First-principles data

crystal  space group  theory  remark  result
ThLa2CaN4  I4/mmm, No. 139  DFT-PBEsol  -  elastic modulus C44 68.94 GPa; Poisson's ratio (Hill) 0.292; speed of sound (longitudinal, polycrystalline) 5.496 km/s; shear sound speed (polycrystalline) 2.980 km/s; Debye temperature derived from elastic moduli 382.6 K
Al2Ga4P3Sb2As  R3, No. 146  PET-OMat-S (machine-learned potential)  -  elastic modulus C44 30.09 GPa; maximum phonon frequency at Γ (simulation cell) 369.6 1/cm; Poisson's ratio (Hill) 0.251; empirically estimated Vickers hardness 5.472 GPa; speed of sound (longitudinal, polycrystalline) 5.052 km/s; shear sound speed (polycrystalline) 2.913 km/s
CaRbCO3F  P-6m2, No. 187  SevenNet-0 (machine-learned potential)  -  elastic modulus C44 19.57 GPa; Poisson's ratio (Hill) 0.295; speed of sound (longitudinal, polycrystalline) 5.049 km/s; shear sound speed (polycrystalline) 2.721 km/s; Debye temperature derived from elastic moduli 361.5 K
Cr3B2  P4/mbm, No. 127  SevenNet-l3i5 (machine-learned potential)  -  elastic modulus C44 187.5 GPa; Poisson's ratio (Hill) 0.289; speed of sound (longitudinal, polycrystalline) 8.728 km/s; shear sound speed (polycrystalline) 4.755 km/s; Debye temperature derived from elastic moduli 757.9 K
GaZr3Hf3Sb2  P-62m, No. 189  PET-OMAD-S (machine-learned potential)  -  elastic modulus C44 65.54 GPa; Poisson's ratio (Hill) 0.292; speed of sound (longitudinal, polycrystalline) 4.285 km/s; shear sound speed (polycrystalline) 2.324 km/s; Debye temperature derived from elastic moduli 279.8 K
W5Nb2  R-3m, No. 166  SevenNet-0 (machine-learned potential)  -  elastic modulus C44 39.11 GPa; Poisson's ratio (Hill) 0.420; speed of sound (longitudinal, polycrystalline) 4.660 km/s; shear sound speed (polycrystalline) 1.727 km/s; Debye temperature derived from elastic moduli 228.2 K
BaZnAl3  I-4m2  MACE-MPA-0 (machine-learned potential)  -  elastic modulus C44 30.04 GPa; Poisson's ratio (Hill) 0.266; speed of sound (longitudinal, polycrystalline) 4.615 km/s; shear sound speed (polycrystalline) 2.604 km/s; Debye temperature derived from elastic moduli 301.4 K
Nb2TiAs  I-4, No. 82  SevenNet-l3i5 (machine-learned potential)  -  elastic modulus C44 40.97 GPa; Poisson's ratio (Hill) 0.368; speed of sound (longitudinal, polycrystalline) 5.237 km/s; shear sound speed (polycrystalline) 2.393 km/s; Debye temperature derived from elastic moduli 310.3 K
Al5IrFe4  P4/mmm, No. 123  MACE-MPA-0 (machine-learned potential)  -  elastic modulus C44 132.6 GPa; Poisson's ratio (Hill) 0.231; speed of sound (longitudinal, polycrystalline) 6.167 km/s; shear sound speed (polycrystalline) 3.646 km/s; Debye temperature derived from elastic moduli 523.4 K
Zr6GaSb2  P-62m  PET-MAD-S 1.6 (machine-learned potential)  -  elastic modulus C44 57.38 GPa; maximum phonon frequency at Γ (simulation cell) 253.1 1/cm; Poisson's ratio (Hill) 0.303; speed of sound (longitudinal, polycrystalline) 4.841 km/s; shear sound speed (polycrystalline) 2.573 km/s; Debye temperature derived from elastic moduli 304.5 K
Sr4CaCdP2Bi2  P4/mmm, No. 123  DFT-r2SCAN  -  elastic modulus C44 14.67 GPa; maximum phonon frequency at Γ (simulation cell) 378.5 1/cm; Poisson's ratio (Hill) 0.240; speed of sound (longitudinal, polycrystalline) 3.765 km/s; shear sound speed (polycrystalline) 2.202 km/s; Debye temperature derived from elastic moduli 223.2 K
Cu2NiCo  P3m1, No. 156  EAM (force field)  -  elastic modulus C44 52.79 GPa; Poisson's ratio (Hill) 0.303; speed of sound (longitudinal, polycrystalline) 5.056 km/s; shear sound speed (polycrystalline) 2.686 km/s; Debye temperature derived from elastic moduli 396.6 K
Sr6ZrO8  Fm-3m  vdW-DF2  -  elastic modulus C44 52.95 GPa; Poisson's ratio (Hill) 0.232
CuPt5W4  P4/mmm, No. 123  EAM (force field)  -  elastic modulus C44 50.07 GPa; Poisson's ratio (Hill) 0.414; speed of sound (longitudinal, polycrystalline) 3.429 km/s; shear sound speed (polycrystalline) 1.311 km/s; Debye temperature derived from elastic moduli 176.2 K
VTi3CN3  R3m, No. 160  PET-OMAD-S (machine-learned potential)  -  elastic modulus C44 186.9 GPa; Poisson's ratio (Hill) 0.253; speed of sound (longitudinal, polycrystalline) 9.395 km/s; shear sound speed (polycrystalline) 5.402 km/s; Debye temperature derived from elastic moduli 853.0 K
SnMgNa2Se4  I-4, No. 82  PET-OMat-S (machine-learned potential)  doubtful: it relaxed to a cell whose proportions differ from the given one's by over 8%  elastic modulus C44 12.66 GPa; Poisson's ratio (Hill) 0.348; speed of sound (longitudinal, polycrystalline) 3.227 km/s; shear sound speed (polycrystalline) 1.558 km/s; Debye temperature derived from elastic moduli 166.3 K